Computed values

formula, space group, system, functional, remark, Hf-177 isotropic HFCC [MHz], dipolar ¹⁷⁷Hf hyperfine coupling constant T (A∥ = a_iso + 2T) [MHz]
monoclinic hafnium oxide, "P2₁/c, monoclinic", "Ba dopant on a Hf site paired with a W dopant on a Hf site, charge +1, spin 1/2, about C1 symmetry, nucleus: Hf with 8 O at 2.02 to 2.88 Å, 2.17 Å from the atom with the most spin", DFT-HSE06, "a lower, rearranged state exists; the isotropic part lacks core polarization", -9.98, -0.58